First-principles data

corundum (aluminum(III) oxide) by G0W0 from HSE06 -> minimum direct G0W0 band gap (HSE06 starting point) 10.00 eV, excess of the smallest direct quasiparticle bandgap over the fundamental one in one-shot GW from HSE06 0.00 eV [experiment: band gap = 9.0 eV (α (corundum), approximate value)]
Na$_2$SrO$_2$ (#164) by r²SCAN -> theoretical smallest direct gap 3.34 eV
LiCa$_4$B$_3$N$_6$ (#229), (100) face by r²SCAN -> specific surface energy 1.33 J/m^2
Sr2O(CN2) (Pnma) by r²SCAN -> bulk elastic modulus 57 GPa
Cs3SbH2 (P-1) by HSE06 -> theoretical smallest direct gap 2.13 eV
Ruddlesden–Popper Sr$_3$V$_2$O$_7$ by r²SCAN+U -> formation energy -2.98 eV atom⁻¹
CaMg$_2$P$_2$ (#164) by r²SCAN -> theoretical energy gap 1.76 eV
LaSnF$_7$ (#14) by r²SCAN -> D$_{calc}$ 4.39 g cm⁻³, energy relative to competing phases -57 meV/atom, energy of cohesion 5.00 eV atom⁻¹
SiTeS (C2/m) by r²SCAN -> average volume per atom 32.8 Å³/atom
Cu2BeSnS4 (I-42m) by r²SCAN+rVV10 -> formation energy -0.62 eV atom⁻¹
Th3AsN3 (R3m), (0001) surface by r²SCAN (remark: may be polar) -> specific surface energy 1.35 J/m^2
Li$_4$BaAs$_2$ (#166) by r²SCAN+rVV10 -> G 31 GPa, Young's modulus of elasticity 74 GPa